DFT results

According to DFT-PBEsol, Ni2 Rh1 W1 (P4/mmm) (using the TaRhNi2 cell parameters) has a stiffness matrix element C13 of 200.5 GPa, a stiffness matrix element C33 of 307.0 GPa, a stiffness matrix element C44 of 128.8 GPa, a highest spin moment of any atom of 0.000 μ_B, a νH of 0.343 and a polycrystalline P-wave velocity of 5.283 km s⁻¹.
According to DFT-PBEsol, Ag1 As1 Sr1 (P-6m2) has a stiffness matrix element C13 of 19.65 GPa, a stiffness matrix element C33 of 83.13 GPa, a stiffness matrix element C44 of 22.23 GPa, a νH of 0.269, a polycrystalline P-wave velocity of 3.996 km s⁻¹ and a polycrystalline shear wave velocity of 2.245 km s⁻¹.
According to DFT-PBEsol, Ba1 Ge3 O4 (P-62c) (using the BaSn3O4 cell parameters) has a stiffness matrix element C13 of 1.22 GPa, a stiffness matrix element C33 of 107.7 GPa, a stiffness matrix element C44 of 26.25 GPa and a νH of 0.149.
At the DFT-HSE06 level, Al6 Fe1 Ga2 (P-62m) shows a stiffness matrix element C13 of 62.37 GPa, a stiffness matrix element C33 of 103.8 GPa, a stiffness matrix element C44 of 41.78 GPa, a highest spin moment of any atom of 1.348 μ_B, a νH of 0.311 and a polycrystalline P-wave velocity of 5.587 km s⁻¹.
According to DFT-HSE06, Al1 Cr1 (P4/nmm) has a stiffness matrix element C13 of 117.4 GPa, a stiffness matrix element C33 of 227.8 GPa, a stiffness matrix element C44 of 164.2 GPa, a νH of 0.205, a polycrystalline P-wave velocity of 8.141 km s⁻¹ and a polycrystalline shear wave velocity of 4.959 km s⁻¹.
At the DFT-PBEsol level, Ca1 Fe4 Ge4 La1 (P4/mmm) shows a stiffness matrix element C13 of 90.15 GPa, a stiffness matrix element C33 of 138.8 GPa, a stiffness matrix element C44 of 64.58 GPa, a highest spin moment of any atom of 0.614 μ_B, a νH of 0.299 and a polycrystalline P-wave velocity of 5.117 km s⁻¹.
At the DFT-PBEsol level, Bi3 Fe1 La2 Rh4 (P-4m2) (remark: not the ground state) shows a stiffness matrix element C13 of 109.5 GPa, a stiffness matrix element C33 of 166.9 GPa, a stiffness matrix element C44 of 34.47 GPa, a highest spin moment of any atom of 2.914 μ_B, a νH of 0.378 and a polycrystalline P-wave velocity of 3.886 km s⁻¹.
According to DFT (LDA), Ba1 O2 Pb1 (P4/mmm) has a stiffness matrix element C13 of 57.31 GPa, a stiffness matrix element C33 of 190.2 GPa, a stiffness matrix element C44 of 34.43 GPa, a νH of 0.311, a polycrystalline P-wave velocity of 4.269 km s⁻¹ and a polycrystalline shear wave velocity of 2.236 km s⁻¹.
According to DFT-r2SCAN, Co4 In1 Pd5 (P4/mmm) has a stiffness matrix element C13 of 147.6 GPa, a stiffness matrix element C33 of 208.0 GPa, a stiffness matrix element C44 of 92.01 GPa, a highest spin moment of any atom of 2.223 μ_B, a νH of 0.336 and a polycrystalline P-wave velocity of 4.890 km s⁻¹.
At the DFT-r2SCAN level, Al1 Sb1 Se1 Zn1 (R3m) shows a stiffness matrix element C13 of 30.88 GPa, a stiffness matrix element C33 of 114.8 GPa, a stiffness matrix element C44 of 27.21 GPa, a νH of 0.271, a polycrystalline P-wave velocity of 4.563 km s⁻¹ and a polycrystalline shear wave velocity of 2.556 km s⁻¹.
According to DFT-r2SCAN, Ti2NiAl3 (R-3m) (on the lattice of Hf2NiAl3) has a stiffness matrix element C13 of 39.32 GPa, a stiffness matrix element C33 of 191.9 GPa, a stiffness matrix element C44 of 70.26 GPa, a highest spin moment of any atom of 1.008 μ_B, a νH of 0.182 and a polycrystalline P-wave velocity of 6.893 km s⁻¹.
At the DFT-PBEsol level, Ga1 Ni4 Pt4 (I4/mmm) shows a stiffness matrix element C13 of 201.2 GPa, a stiffness matrix element C33 of 324.6 GPa, a stiffness matrix element C44 of 128.6 GPa, a highest spin moment of any atom of 0.253 μ_B, a νH of 0.332 and a polycrystalline P-wave velocity of 4.843 km s⁻¹.
At the DFT-HSE06 level, Mg2HfAl (P4/mmm) shows a stiffness matrix element C13 of 41.27 GPa, a stiffness matrix element C33 of 135.0 GPa, a stiffness matrix element C44 of 66.74 GPa and a νH of 0.229.
According to DFT (LDA), Sb1 Sc2 Te1 (R-3m) has a stiffness matrix element C13 of 56.96 GPa, a stiffness matrix element C33 of 107.8 GPa, a stiffness matrix element C44 of 61.63 GPa, a νH of 0.265, a polycrystalline P-wave velocity of 4.705 km s⁻¹ and a polycrystalline shear wave velocity of 2.659 km s⁻¹.
According to DFT-r2SCAN, Ge1 Mg2 Te4 (I-42m) has a stiffness matrix element C13 of 22.09 GPa, a stiffness matrix element C33 of 29.42 GPa, a stiffness matrix element C44 of 16.93 GPa, a νH of 0.317, a polycrystalline P-wave velocity of 2.983 km s⁻¹ and a polycrystalline shear wave velocity of 1.544 km s⁻¹.
At the DFT-PBEsol level, PdPtSi2 (P4mm) shows a stiffness matrix element C13 of 136.2 GPa, a stiffness matrix element C33 of 387.8 GPa, a stiffness matrix element C44 of 91.79 GPa and a νH of 0.330.
According to DFT-PBEsol, C1 Ga2 S1 (I-42d) (using the Al2CS cell parameters) has a stiffness matrix element C13 of 99.96 GPa, a stiffness matrix element C33 of 184.9 GPa, a stiffness matrix element C44 of 94.16 GPa, a νH of 0.273, a polycrystalline P-wave velocity of 6.608 km s⁻¹ and a polycrystalline shear wave velocity of 3.693 km s⁻¹.
According to DFT-PBEsol, Ag2 Al3 Mo2 Ni1 (P4mm) has a stiffness matrix element C13 of 110.3 GPa, a stiffness matrix element C33 of 234.8 GPa, a stiffness matrix element C44 of 73.24 GPa, a highest spin moment of any atom of 0.483 μ_B, a νH of 0.327 and a polycrystalline P-wave velocity of 5.620 km s⁻¹.
According to DFT-PBEsol, Na2InBiBr6 (R3) has a stiffness matrix element C13 of 13.92 GPa, a stiffness matrix element C33 of 22.07 GPa, a stiffness matrix element C44 of 6.98 GPa, a νH of 0.367, a polycrystalline P-wave velocity of 2.343 km s⁻¹ and a polycrystalline shear wave velocity of 1.075 km s⁻¹.
According to DFT-PBEsol, MnFe2PdPt2 (P4mm) (remark: not the ground state) has a stiffness matrix element C13 of 165.8 GPa, a stiffness matrix element C33 of 296.5 GPa, a stiffness matrix element C44 of 115.1 GPa, a highest spin moment of any atom of 3.706 μ_B, a νH of 0.304 and a polycrystalline P-wave velocity of 4.932 km s⁻¹.
At the DFT-r2SCAN level, Al1 Nb2 Rh2 Sb1 (I-42d) shows a stiffness matrix element C13 of 127.2 GPa, a stiffness matrix element C33 of 255.1 GPa, a stiffness matrix element C44 of 80.82 GPa, a νH of 0.311, a polycrystalline P-wave velocity of 5.813 km s⁻¹ and a polycrystalline shear wave velocity of 3.047 km s⁻¹.
At the DFT-r2SCAN level, Br1 Cl1 In2 O6 (R3m) shows a stiffness matrix element C13 of 12.89 GPa, a stiffness matrix element C33 of 19.35 GPa, a stiffness matrix element C44 of 5.01 GPa, a νH of 0.331, a polycrystalline P-wave velocity of 2.679 km s⁻¹ and a polycrystalline shear wave velocity of 1.347 km s⁻¹.
According to DFT-r2SCAN, Al4 C2 S1 Se1 (I-4) has a stiffness matrix element C13 of 87.90 GPa, a stiffness matrix element C33 of 172.4 GPa, a stiffness matrix element C44 of 100.6 GPa, a νH of 0.244, a polycrystalline P-wave velocity of 8.149 km s⁻¹ and a polycrystalline shear wave velocity of 4.744 km s⁻¹.
According to DFT-PBEsol, Co1 Fe3 Si4 (R3) has a stiffness matrix element C13 of 130.7 GPa, a stiffness matrix element C33 of 422.1 GPa, a stiffness matrix element C44 of 125.2 GPa, a highest spin moment of any atom of 0.496 μ_B, a νH of 0.257 and a polycrystalline P-wave velocity of 7.817 km s⁻¹.
At the DFT-PBEsol level, Cu1 N2 Zr1 (P3m1) shows a stiffness matrix element C13 of 115.3 GPa, a stiffness matrix element C33 of 343.2 GPa, a stiffness matrix element C44 of 45.28 GPa, a νH of 0.341, a polycrystalline P-wave velocity of 6.723 km s⁻¹ and a polycrystalline shear wave velocity of 3.301 km s⁻¹.
At the DFT-PBEsol level, Mg7CuO8 (P4/mmm) shows a stiffness matrix element C13 of 106.2 GPa, a stiffness matrix element C33 of 277.2 GPa, a stiffness matrix element C44 of 130.2 GPa, a highest spin moment of any atom of 0.327 μ_B, a νH of 0.218 and a polycrystalline P-wave velocity of 8.816 km s⁻¹.
At the DFT-r2SCAN level, As1 Ba3 Br2 Cl1 (P4/mmm) shows a stiffness matrix element C13 of 7.80 GPa, a stiffness matrix element C33 of 67.48 GPa, a stiffness matrix element C44 of 10.16 GPa, a νH of 0.260, a polycrystalline P-wave velocity of 3.539 km s⁻¹ and a polycrystalline shear wave velocity of 2.016 km s⁻¹.
According to DFT-r2SCAN, Co4 Si5 Ta1 (P4/mmm) (using the TaCo4Al5 cell parameters) has a stiffness matrix element C13 of 133.5 GPa, a stiffness matrix element C33 of 194.8 GPa, a stiffness matrix element C44 of 31.53 GPa, a highest spin moment of any atom of 0.988 μ_B, a νH of 0.401 and a polycrystalline P-wave velocity of 5.060 km s⁻¹.
According to DFT-PBEsol, ZrSe (P63/mmc) has a stiffness matrix element C13 of 94.19 GPa, a stiffness matrix element C33 of 264.7 GPa, a stiffness matrix element C44 of 146.8 GPa, a νH of 0.243, a polycrystalline P-wave velocity of 5.710 km s⁻¹ and a polycrystalline shear wave velocity of 3.325 km s⁻¹.
At the DFT-PBEsol level, Al3 Co1 Cu3 Pt1 (P4mm) (using the CoPtNi3Al3 cell parameters) shows a stiffness matrix element C13 of 203.2 GPa, a stiffness matrix element C33 of 222.8 GPa, a stiffness matrix element C44 of 146.3 GPa, a highest spin moment of any atom of 0.379 μ_B, a νH of 0.353 and a polycrystalline P-wave velocity of 5.749 km s⁻¹.
At the rev-vdW-DF2 level, As1 Br1 Te1 (P3m1) shows a stiffness matrix element C13 of 15.62 GPa, a stiffness matrix element C33 of 33.92 GPa, a stiffness matrix element C44 of 14.41 GPa and a νH of 0.247.
At the DFT-r2SCAN level, CaPbTeO6 (P312) (on the lattice of SrPbTeO6) shows a stiffness matrix element C13 of 22.88 GPa, a stiffness matrix element C33 of 72.14 GPa, a stiffness matrix element C44 of 23.83 GPa, a νH of 0.276, a polycrystalline P-wave velocity of 4.449 km s⁻¹ and a polycrystalline shear wave velocity of 2.474 km s⁻¹.